Computed values

formula & space group & system & method & remark & CBM effective mass [m_e] & measured \\
\hline
NaAuI₆ & P1̄ & - & r2SCAN+SOC & - & 1.40 & - \\
C₇H₁₁NO₅ & P1̄ & uniaxial strain ∥ [010]: +1% & r²SCAN & doubtful & 6.81 & - \\
C4Cl3CoO4Si & R3 & at 3 GPa & r2SCAN+D3(BJ) & - & 5.80 & - \\
TiO₂ & Ama2 & constrained to the GeO₂ lattice & optB88-vdW & doubtful & 1.50 & unstrained TiO2 (anatase, I41/amd): electron mass = 1 m_e (single crystal) \\
CO2 & Pbcn & - & r2SCAN+D3(BJ) & - & 0.71 & - \\
MgLi₂SiS₂Se₂ & Pm & Pm ordering, 58% unlike pairs & PBEsol & - & 0.31 & - \\
Sr2SnO4 & P21/c & -0.8% uniaxial strain along [010] & r²SCAN & - & 0.41 & - \\
AlGaO₃ & C2/c & - & PBEsol & - & 0.32 & - \\
RbCrS2O8 & P-3 & - & HSE06 & doubtful & 6.44 & - \\
alpha-CaF₂ & - & uniaxial strain ∥ [111]: -1% & mBJ & - & 3.21 & - \\
SnC₂N₂O₂ & P1̄ & - & r2SCAN+rVV10 & doubtful & 1.87 & - \\
KCaClBr₂ & Cmcm & - & TASK & - & 0.93 & - \\